First-principles data

When gaseous In(SiMe3)Cl2 (name: dichloro(trimethylsilyl)indium) is calculated with G0W0@ωB97X-D3(BJ)//ωB97X-D3(BJ) (remark: not checked against measurements), the binding energy of occupied level 14 (counted from the highest, with levels of like energy grouped) is 23.6 eV, the binding energy of occupied level 15 (counted from the highest, with levels of like energy grouped) is 23.9 eV, the binding energy of occupied level 16 (counted from the highest, with levels of like energy grouped) is 25.1 eV and the binding energy of occupied level 17 (counted from the highest, with levels of like energy grouped) is 25.3 eV.
We ran G0W0@ωB97X-D3(BJ)//ωB97X-D3(BJ) on gaseous ZnEt(NHMe) (name: ethyl(methylamido)zinc) (remark: not checked against measurements) and found that its binding energy of occupied level 14 (counted from the highest, with levels of like energy grouped) is 23.7 eV and its binding energy of occupied level 15 (counted from the highest, with levels of like energy grouped) is 26.2 eV.
We ran G0W0@ωB97X-D3(BJ)//ωB97X-D3(BJ) on gaseous TeCl(NMe2) (name: chloro(dimethylamido)tellurium) (remark: not checked against measurements) and found that its binding energy of occupied level 14 (counted from the highest, with levels of like energy grouped) is 24.7 eV and its binding energy of occupied level 15 (counted from the highest, with levels of like energy grouped) is 28.2 eV.
When gaseous ZnCl(NiPr2) (name: chloro(diisopropylamido)zinc) is calculated with G0W0@ωB97X-D3(BJ)//ωB97X-D3(BJ) (remark: not checked against measurements), the binding energy of occupied level 14 (counted from the highest, with levels of like energy grouped) is 15.8 eV, the binding energy of occupied level 15 (counted from the highest, with levels of like energy grouped) is 16.4 eV, the binding energy of occupied level 16 (counted from the highest, with levels of like energy grouped) is 17.4 eV, the binding energy of occupied level 17 (counted from the highest, with levels of like energy grouped) is 17.4 eV, the binding energy of occupied level 18 (counted from the highest, with levels of like energy grouped) is 18.7 eV and the binding energy of occupied level 19 (counted from the highest, with levels of like energy grouped) is 19.7 eV.
When gaseous Te(CF3)Cl (name: chloro(trifluoromethyl)tellurium) is calculated with G0W0@ωB97X-D3(BJ)//ωB97X-D3(BJ) (remark: not checked against measurements), the binding energy of occupied level 14 (counted from the highest, with levels of like energy grouped) is 38.4 eV and the binding energy of occupied level 15 (counted from the highest, with levels of like energy grouped) is 41.1 eV.
When gaseous ZnEt(iPr) (name: ethyl(isopropyl)zinc) is calculated with G0W0@ωB97X-D3(BJ)//ωB97X-D3(BJ) (remark: not checked against measurements), the binding energy of occupied level 14 (counted from the highest, with levels of like energy grouped) is 19.8 eV, the binding energy of occupied level 15 (counted from the highest, with levels of like energy grouped) is 22.0 eV, the binding energy of occupied level 16 (counted from the highest, with levels of like energy grouped) is 23.6 eV and the binding energy of occupied level 17 (counted from the highest, with levels of like energy grouped) is 24.3 eV.
We ran G0W0@ωB97X-D3(BJ)//ωB97X-D3(BJ) on gaseous Ga(Me-amd) (name: (N,N'-dimethylacetamidinato)gallium) (remark: not checked against measurements) and found that its binding energy of occupied level 14 (counted from the highest, with levels of like energy grouped) is 21.1 eV, its binding energy of occupied level 15 (counted from the highest, with levels of like energy grouped) is 22.9 eV, its binding energy of occupied level 16 (counted from the highest, with levels of like energy grouped) is 23.8 eV, its binding energy of occupied level 17 (counted from the highest, with levels of like energy grouped) is 25.0 eV, its binding energy of occupied level 18 (counted from the highest, with levels of like energy grouped) is 26.4 eV and its binding energy of occupied level 19 (counted from the highest, with levels of like energy grouped) is 29.0 eV.
When gaseous InMe2(acac) (name: (acetylacetonato)dimethylindium) is calculated with G0W0@ωB97X-D3(BJ)//ωB97X-D3(BJ) (remark: not checked against measurements), the binding energy of occupied level 14 (counted from the highest, with levels of like energy grouped) is 16.1 eV, the binding energy of occupied level 15 (counted from the highest, with levels of like energy grouped) is 16.2 eV, the binding energy of occupied level 16 (counted from the highest, with levels of like energy grouped) is 17.8 eV, the binding energy of occupied level 17 (counted from the highest, with levels of like energy grouped) is 19.3 eV, the binding energy of occupied level 18 (counted from the highest, with levels of like energy grouped) is 21.3 eV and the binding energy of occupied level 19 (counted from the highest, with levels of like energy grouped) is 21.3 eV.
When gaseous GaF3(C2H4) (name: (ethylene)trifluorogallium) is calculated with G0W0@ωB97X-D3(BJ)//ωB97X-D3(BJ) (remark: not checked against measurements), the binding energy of occupied level 14 (counted from the highest, with levels of like energy grouped) is 35.7 eV.